When Na2PaSb2Se6 (space group C2/m) is calculated with r2SCAN+rVV10, the valence-band separation E_v1 − E_v2 within the VBM spin channel is 1.00 eV and the absolute energy difference between the majority- and minority-spin VBMs is 1.00 eV.

When MnSbS2Cl (space group Pnma) is calculated with r2SCAN+rVV10, the valence-band separation E_v1 − E_v2 within the VBM spin channel is 0.00 eV.